Simulation summary

r2SCAN predicts that Y2Al2Sn (P4/mbm) has a (ρλ)_max (worst transport axis) of 33.3 ×10⁻¹⁶ Ω m².